Calculated properties

formula, space group, system, theory, product of resistivity and electron mean free path in the ab plane [10⁻¹⁶ Ω m²], ρλ figure of merit for c-axis transport [10⁻¹⁶ Ω m²]
W2RhAl, I4/mmm, on the lattice of W2RhCo, r2SCAN, 7.325, 16.59